{"compound": "Ru₂Si", "space_group": "Pnma", "system": "v_Ru–Nᵢ center, Ru vacancy (4c, nearest neighbour Si at 2.45 Å)", "method": "RPBE", "remark": "not checked against measurements", "E_f − E_f,min for N sites, Ru-rich limit bounded by zero native defect formation energy [eV]": 0.88, "E_f − E_f,min for N sites, Si-rich limit bounded by zero native defect formation energy [eV]": 0.22, "E_f − E_f,min for N sites at mid-range chemical potentials [eV]": 0.55}
{"compound": "bare Ru(0001)", "system": "band of the rock of CH2 bonded to C and Zn (one mode per cell) at the reacting site before the step ZnEt* → Zn* + Et* (earlier: ZnEt2 dissociates at its bond to Et), 1.0 nm² cell", "method": "r²SCAN+rVV10", "remark": "not checked against measurements", "IR intensity per cell from the dynamic dipole normal to the surface [km/mol]": 0.0}
{"compound": "polar orthorhombic (Pca21) ZrO₂ with Al on 3.12% of the cation sites and Cl on 1.56% of the anion sites", "system": "stress-free boundary conditions, one quasirandom Zr₃₁AlO₆₃Cl simulation cell, whole-cell polarization switching that swaps polar and spacer layers", "method": "PBEsol", "remark": "not checked against measurements", "ΔE_sw (switching barrier) [meV per formula unit]": 37.2, "energy difference between the reversed and initial states at fixed dopant positions [meV per formula unit]": 21.9, "spontaneous polarization P_s (half the switched charge along c) [μC/cm²]": 47.7}
{"compound": "an extra W atom in amorphous SiOₓ with x = 1.5", "system": "mean over cells' lowest sites", "method": "PBEsol on r²SCAN geometries", "remark": "not checked against measurements; the glass is a bond-switching model", "(+1/0) donor level above the valence band [eV]": 0.05}